Calculated properties

(111)-oriented ZrPb surface in Cmcm by r2SCAN meta-GGA → workfunction 3.91 eV